First-principles data

compound; symmetry; system; theory; result
Hf2MnCd2; I4/mmm; -; DFT-r2SCAN; bulk elastic modulus 89 GPa
TiVB2C; R-3m; -; DFT-r2SCAN; "mass per unit volume 5.08 g cm⁻³; E_hull (compound itself excluded from the hull) 35 meV/atom; cohesive energy of the solid 6.75 eV atom⁻¹; total density of states (TDOS) at E_F 0.22 per eV per atom"
RbCa2Au4; Immm; (110) slab; DFT-r2SCAN; vacuum work function 2.83 eV
ZnTa2O6; P321; -; DFT-r2SCAN; "modulus of elasticity in shear 60 GPa; modulus of elasticity in tension 161 GPa"
MgIn2SnN4; Pmn2_1; (110) slab; r²SCAN+rVV10; surface energy per unit area 1.66 J m⁻²
BiCu3Ni4O12; Im-3; -; r²SCAN+rVV10; net magnetization 0.20 Bohr magnetons per atom
Hf16Zr7Ge8MoO64; P-42m; -; DFT-r2SCAN; "mass per unit volume 8.30 g cm⁻³; E_hull (compound itself excluded from the hull) 27 meV/atom; cohesive energy of the solid 6.97 eV atom⁻¹"
NaAlSi2N4; Pc; -; DFT-HSE06; calculated E_g^dir 4.99 eV